{"formula": "the reaction 5 Ti(N(CH3)2)4(g) + 3/2 Si3H8(g) → Ti5Si3(s) + 20 CH3NCH2(g) + 13 H2(g) + 3/2 SiH4(g)", "xc": "rev-vdW-DF2", "remark": "this method missed its lab check, putting depositions too far uphill", "ΔE_elec of reaction [eV]": 26.05, "Gibbs reaction energy at 200 °C, all gases at 1 bar each [eV]": 4.37, "Gibbs reaction energy at 300 °C, all gases at 1 bar each [eV]": 0.59, "Gibbs reaction energy at 400 °C, all gases at 1 bar each [eV]": -3.22}
{"formula": "Y atom inserted into amorphous SiOCN containing 11% H", "case": "q = 0, average of the lowest-energy sites of the cells", "xc": "PBEsol on r2SCAN geometries", "remark": "not checked against measurements; the glass is a bond-switching model; charge or spin leaves the guest in some cells", "E_sol vs. bulk Y [eV]": -0.11, "incorporation energy relative to an isolated Y atom [eV]": -4.72}
{"formula": "the aqueous cleavage of the B-O bond of B(OH)2-OPO(OH)2 (a cluster model of borophosphosilicate glass) by H3PO4", "case": "3 further explicit waters, etchant at 1 mol/L, associative path", "xc": "PBE0-D3(BJ)/SMD//B3LYP-D4", "remark": "this method missed its lab check", "free energy of the pre-reaction complex with respect to the isolated reactants at 25 °C [kJ mol⁻¹]": -11.9, "ΔG(separated reactants → TS1) for B-O formation with 2 H transfers at 25 °C [kJ mol⁻¹]": 9.9, "relative free energy ΔG of the adduct IM1 at 25 °C (separated reactants taken as zero) [kJ mol⁻¹]": -19.0, "ΔG of TS2 vs. separated reactants (H transfer, 25 °C) [kJ mol⁻¹]": -20.9, "Gibbs free energy of the second intermediate (adduct) relative to the separated reactants at 25 °C [kJ mol⁻¹]": -17.9, "TS3 free energy vs. free reactants (H transfer with B-O bond rupture, 25 °C) [kJ mol⁻¹]": 5.8}
{"formula": "(10-10)-oriented AlN with one Al–NH2 bond per surface Al and one N–H bond per surface N", "case": "etch step *Al + *NH2 + HCl(g) → *Al-Cl + NH3(g) (HCl turning NH2 into NH3; once the site has reacted with 1 HCl), computational cell spanning 0.93 nm² in the surface plane", "xc": "r2SCAN+rVV10", "remark": "not checked against measurements; includes the relief of any strain from the step before; no saddle was found", "activation energy from the adsorbed state [eV]": 3.01}